Computed values

r2SCAN predicts that diffusion of interstitial gallium in orthorhombic titanium disilicide (Cmcm, No. 63) (axes a < c < b) has a magnetic moment of Ga (at the transition state) of 0 μB, a relaxation volume (at the transition state) of 25.9 Å³, a shortest Ga-Si distance (at the transition state) of 2.25 Å and a shortest Ga-Ti distance (at the transition state) of 2.52 Å.